| crystal | space group | theory | remark | result |
|---|---|---|---|---|
| tetragonal SrCa₂LaRh | P4/mmm, no. 123 | DFT-r2SCAN | metallic, and in good metals electrons carry most of the heat | bulk over shear modulus 1.89; longitudinal sound speed 3.79 km/s; transverse sound speed 2.11 km/s; mean sound speed 2.35 km/s; Debye temperature 210 K; minimum lattice thermal conductivity 0.40 W/(m K) |
| tetragonal BaCd₂F₇ | I4/mmm, no. 139 | DFT-r2SCAN | - | formation energy -2.7 eV/atom |
| monoclinic CuInMo₂O₈ | C2/c, no. 15 | r2SCAN shifted to the HSE06 gap | - | refractive index at 589 nm (at 30° from c) 2.99; refractive index at 589 nm (along b) 3.12; refractive index at 589 nm (at 29° from a) 3.60 |
| AlGeF5 | Immm | DFT-r2SCAN | - | calculated band gap 4.2 eV |
| rhombohedral Cs₂TlSc₃F₁₂ | R-3m, no. 166 | DFT-r2SCAN | - | formation energy -3.8 eV/atom |
| Sn2VF6 | C2/c | r2SCAN+U | - | largest spin moment within a sphere 2.29 μB |
| Y4ON3 | Pm-3m | DFT-r2SCAN | - | states at the Fermi level 0.15 per eV per atom |
| tetragonal Cu₂ZnO₄ | I4₁/a, no. 88 | DFT-r2SCAN | - | energy above hull 71 meV/atom; cohesive energy 3.81 eV/atom; density 6.30 g/cm³ |
| triclinic C₆H₁₇Cl₃GeO₂P₂ | P-1, no. 2 | r2SCAN with spin–orbit coupling | - | valence spin splitting 0.00 meV; valence spin splitting coefficient α 0.00 eV Å; conduction spin splitting 0.00 meV; conduction spin splitting coefficient α 0.00 eV Å |
| monoclinic Y₂Bi₂O₇ | P2₁, no. 4 | DFT-r2SCAN | - | electron effective mass 4.50 m_e |
| cubic MgCu₄Sb | F-43m, no. 216 | DFT-r2SCAN | - | plasma frequency 4.90 eV; rms Fermi velocity 6.43 ×10⁵ m/s; resistivity times mean free path 14.5 ×10⁻¹⁶ Ω m² |
| cubic MgV₄S₈ | F-43m, no. 216 | DFT-r2SCAN | - | electron density of states mass 2.5 m_e; effective density of conduction states at 300 K 1e+20 per cm³; distance to the next conduction band of its spin 0.00 eV; distance to the conduction bottom of the other spin 0.08 eV; hole mass 5.8 m_e; hole density of states mass 12 m_e |
| trigonal HfTi₂S₆ | P-31m, no. 162 | r2SCAN+rVV10 | - | hydrostatic bulk modulus 31.9 GPa |
| trigonal Zr₈In₂C₃N₃ | P-3m1, no. 164 | DFT-r2SCAN | - | mean Bader basin volume (Zr) 13.1 Å³; mean Bader basin volume (In) 28.3 Å³; mean Bader basin volume (C) 14.5 Å³; mean Bader basin volume (N) 12.9 Å³ |
| triclinic C₂₆H₃₆N₂O₁₂Zn₃ | P-1, no. 2 | r2SCAN+rVV10 | - | electrons per atom (filled shells, N 2p) 3.7; band centre from the valence band top (filled shells, N 2p) -4.46 eV; electrons per atom (filled shells, H 1s) 0.7; band centre from the valence band top (filled shells, H 1s) -4.62 eV; electrons per atom (filled shells, Zn 3d) 9.9; band centre from the valence band top (filled shells, Zn 3d) -4.12 eV |
| ZrW2O8 | P-3m1 | r2SCAN+rVV10 | - | distance to the next valence band 0.00 eV |
| MgI2·8H2O | Cmce | r2SCAN+rVV10 | - | mean Bader charge (Mg) 1.78 e; mean Bader charge (O) -1.27 e; mean Bader charge (H) 0.61 e; mean Bader charge (I) -0.69 e |
| tetragonal Mn₂IrGa | P4/mmm, no. 123 | DFT-r2SCAN | - | mean Bader basin volume (Mn) 11.3 Å³; mean Bader basin volume (Ir) 20.6 Å³; mean Bader basin volume (Ga) 12.9 Å³ |
| orthorhombic Sc₂HfNi₄Ge₄ | Immm, no. 71 | DFT-r2SCAN | - | elastic constant (C44) 82.1 GPa; elastic constant (C55) 78.5 GPa; elastic constant (C66) 97.6 GPa |
| hexagonal La₃SnN | P6₃/mmc, no. 194 | r2SCAN+rVV10 | - | unscreened plasma energy of free electrons 2.40 eV; least unscreened plasma energy over polarisations 2.33 eV; lowest plasmon 12.14 eV; sunlight absorbed by an opaque piece 55 %; daylight through a 10 nm film 39 %; width of hyperbolic range 0.00 eV |
| Pt3Al5Si | C2/c | DFT-r2SCAN | - | mean Bader basin volume (Pt) 34.8 Å³; mean Bader basin volume (Al) 6.6 Å³; mean Bader basin volume (Si) 14.2 Å³ |
| tetragonal SrLa₂Sn₉ | P4/mmm, no. 123 | DFT-r2SCAN | - | plasma frequency 6.08 eV; rms Fermi velocity 8.57 ×10⁵ m/s; resistivity times mean free path 12.4 ×10⁻¹⁶ Ω m²; lowest plasma frequency 5.95 eV; highest plasma frequency 6.33 eV; resistivity times mean free path along best axis 11.5 ×10⁻¹⁶ Ω m² |
| triclinic C₇H₁₄CdN₂O₁₁P₂ | P-1, no. 2 | DFT-HSE06 | - | calculated least direct gap 3.76 eV; calculated band gap with spin-orbit coupling 3.75 eV |
| tetragonal BaSrNi₄V₄O₁₆ | I-4c2, no. 120 | r2SCAN+U shifted to the HSE06 gap | - | refractive index at 589 nm (across c) 2.20; refractive index at 589 nm (along c) 2.16 |